Calculated properties

Calculations on PtSeS [P3m1] (temperature: 600, bands: hse06, doping: 20) with Boltzmann transport at a constant relaxation time (r²SCAN's bands fitted to HSE06's, with spin-orbit coupling) yield a Seebeck coefficient with 10²⁰ holes per cm³ at 600 K from the bands alone of 194 μV/K, a conductivity mass with 10²⁰ holes per cm³ at 600 K of 0.64 mₑ, a complexity factor with 10²⁰ holes per cm³ at 600 K of 1.9, a peak power factor with holes at 600 K for 10 fs of 22.7 μW/(cm K²), a peak power factor with holes at 600 K for 10 fs along the best axis of 25.5 μW/(cm K²) and a ratio of the best axis's peak power factor with holes at 600 K to the worst axis's at that doping of 1.4. With Boltzmann transport at a constant relaxation time (r²SCAN's bands fitted to HSE06's, with spin-orbit coupling), we obtain for BaTe<sub>2</sub> [I4/mmm] (temperature: 600, bands: hse06, doping: 20) a Seebeck coefficient with 10²⁰ holes per cm³ at 600 K from the bands alone of 245 μV/K, a conductivity mass with 10²⁰ holes per cm³ at 600 K of 0.85 mₑ, a complexity factor with 10²⁰ holes per cm³ at 600 K of 2.4, a peak power factor with holes at 600 K for 10 fs of 33.6 μW/(cm K²), a peak power factor with holes at 600 K for 10 fs along the best axis of 36.9 μW/(cm K²) and a ratio of the best axis's peak power factor with holes at 600 K to the worst axis's at that doping of 1.4.